Computed values

[PBE0-D3(BJ)/SMD//B3LYP-D4] aqueous cleavage of the Si-O bond of SiF-O at a corner of the cube Si8O12, whose other corners bear H (a cluster model of SiO2) by HF2⁻, explicit solvation by 3 further H2O, 1 mol dm⁻³ etchant, by an associative mechanism (remark: this method missed its lab check): Gibbs energy barrier at 25 °C (largest rise from the reactants or any minimum reached first) = 58.6 kJ/mol, log10 of the Eyring rate per bond in s⁻¹ (25 °C, 1 mol/L of etchant) = 2.5
[ωB97M-V/C-PCM//B3LYP-D4] aqueous-phase rupture of the Si–Ge linkage in Si(GeH₃)₃-GeH₃, a cluster mimicking SiGe, by OH⁻ in the presence of N(CH₃)₄⁺, associative mechanism, 3 additional explicit waters, preformed etchant complex at 1 mol/L (remark: this method missed its lab check; ωB97M-V's barriers for Ge and SiGe are far above those from measured etch rates): Gibbs energy barrier at 25 °C (largest rise from the reactants or any minimum reached first) = 45.1 kJ/mol, log10 of the Eyring rate per bond in s⁻¹ (25 °C, 1 mol/L of preassociated etchant) = 4.9
[ωB97M-V/C-PCM//B3LYP-D4] aqueous-phase Si–Si bond scission in the SiH(SiH₃)F-SiH₃ cluster model of Si through acid hydrolysis by H₃O⁺, explicit solvation by 3 further H2O, 1 mol dm⁻³ etchant, by an associative mechanism (remark: this method missed its lab check; probably too high, as the hydronium must stay beside the bond): Gibbs energy barrier at 25 °C (largest rise from the reactants or any minimum reached first) = 184.1 kJ/mol, log10 of the Eyring rate per bond in s⁻¹ (25 °C, 1 mol/L of etchant) = -19.5
[ωB97M-V/C-PCM//B3LYP-D4] the aqueous cleavage of the Si-O bond of Si(OSiH3)2F-OSiH3 (a cluster model of SiO2) by H2SO4, 3 further explicit waters, etchant at 1 mol/L, its parts already together, associative path (remark: this method missed its lab check): Gibbs energy barrier at 25 °C (largest rise from the reactants or any minimum reached first) = 69.2 kJ/mol, log10 of the Eyring rate per bond in s⁻¹ (25 °C, 1 mol/L of preassociated etchant) = 0.7
[ωB97M-V/SMD//B3LYP-D4] aqueous etching reaction in which HF acts with H₃PO₄ to split the Si–N bond of Si(OH)F₂-NHSiH₃ (a model cluster for Si3N4), associative mechanism, 3 additional explicit waters, preformed etchant complex at 1 mol/L (remark: this method missed its lab check; ωB97M-V's Si-N barriers are far below those from measured etch rates): Gibbs energy barrier at 25 °C (largest rise from the reactants or any minimum reached first) = 39.8 kJ/mol, log10 of the Eyring rate per bond in s⁻¹ (25 °C, 1 mol/L of preassociated etchant) = 5.8
[r²SCAN-D4/SMD//B3LYP-D4] hydrolytic cleavage of the silicon–germanium bond of the SiGe model compound SiH₂(GeH₃)-GeH₃ by H2O in an aqueous medium, 1 further explicit water, in pure water, an alternative to the lowest path found, direct path with no adduct (remark: this method missed its lab check; ωB97M-V's barriers for Ge and SiGe are far above those from measured etch rates): Gibbs energy barrier at 25 °C (largest rise from the reactants or any minimum reached first) = 140.2 kJ/mol
[ωB97M-V/SMD//B3LYP-D4] Si–Ge oxidation by ClO⁻(aq) in SiGe modeled as the SiH(GeH₃)(OH)-GeH₃ cluster, 3 additional explicit waters, etchant concentration 1 mol L⁻¹, via a stepwise oxidation mechanism, not the lowest route located (remark: this method missed its lab check; only the oxidant's O transfer was searched, and its Cl transfer may be much faster; ωB97M-V's barriers for Ge and SiGe are far above those from measured etch rates): Gibbs energy barrier at 25 °C (largest rise from the reactants or any minimum reached first) = 44.5 kJ/mol
[ωB97M-V/SMD//B3LYP-D4] aqueous-phase reaction in which peroxyacetic acid oxidizes the Ge-Ge bond of the germanium model cluster Ge(GeH₃)₂(OH)-GeH₃, one-step oxidation pathway at c_etchant = 1 M, model with 3 additional explicit H₂O (remark: this method missed its lab check; ωB97M-V's barriers for Ge and SiGe are far above those from measured etch rates): Gibbs energy barrier at 25 °C (largest rise from the reactants or any minimum reached first) = 119.4 kJ/mol, log10 of the Eyring rate per bond in s⁻¹ (25 °C, 1 mol/L of etchant) = -8.1, log10 of the second-order Eyring rate constant per bond in L mol⁻¹ s⁻¹ (25 °C, dilute limit) = -8.1